Computed values

Ge1 Mn2 W1 (P4/mmm, No. 123) | PBEsol+DMFT | max. long-lived d moment (PM state): 0.244 μ_B | max. instantaneous d moment: 1.918 μ_B | quasiparticle mass enhancement: 1.329